Simulation summary

amorphous SiO₂ surface with 1.4 free OH/nm², etch step (*O)3SiF + HF(g) + HF(g) → (*O)2SiF2 + *OH + HF(g) (HF breaking the Si-O back bond, with a second HF as the proton's relay), at the silicon atom that originally has one 1.58 Å Si-F bond and 1.62, 1.64 and 1.66 Å Si-O bonds, losing the 1.66 Å bond, 1.45 nm² per cell by transition-state theory on HSE06-D3(BJ)//r2SCAN+rVV10 with a ωB97M-V cluster correction (remark: r2SCAN+rVV10 missed its lab check on barriers; a lower adsorbed state, with the proton already passed, may exist; one patch of a glass that a learned potential made; one site of one small amorphous model; the surface is metastable, as it has a lower form) => log10 of the forward rate constant (s⁻¹) at 25 °C, starting from the adsorbed reactant -4.7, log10 of the forward rate constant (s⁻¹) at 250 °C, starting from the adsorbed reactant 2.8, log10 of the forward rate constant (s⁻¹) at 600 °C, starting from the adsorbed reactant 6.7
clean Si(001)-(2×1) surface, reaction Si2H6(g) → Si2H5* + H* (dissociative adsorption) at the two atoms of one dimer (bare Si and bare Si), surface cell area 2.36 nm² by transition-state theory on r2SCAN+rVV10 (remark: this method missed its lab check on barriers) => base-10 logarithm of the rate constant (s⁻¹) at 800 °C, with the adsorbed state as the initial state 10.9, base-10 logarithm of the rate constant (s⁻¹) at 1000 °C, with the adsorbed state as the initial state 11.0
H-covered Si(001)-2×1, strained by −1.5% in its plane, reaction Ge (second layer) + Si (top layer) → Ge (top layer) + Si (second layer) (direct exchange between the top two layers; the two bonded atoms swap places directly, with no adatom or vacancy to help), 2.29 nm² cell by transition-state theory on RPBE//r2SCAN+rVV10 (remark: not checked against measurements; a spin crossing wasn't calculated; a structure isn't fully relaxed; its electronic state is in doubt) => log10 of k in 1/s for the activated step at a temperature of 400 °C -9.4, log10 of k in 1/s for the activated step at a temperature of 600 °C -4.0, log10 of k in 1/s for the activated step at a temperature of 800 °C -0.6, log10 of k in 1/s for the activated step at a temperature of 1000 °C 1.7